DFT results

With DD-r²SCANH, we obtain for C$_6$H$_9$N$_3$S$_2$ (P2$_1$) (-1.5% isotropic strain within the (001) plane) a computed minimum direct band gap of 3.951 eV.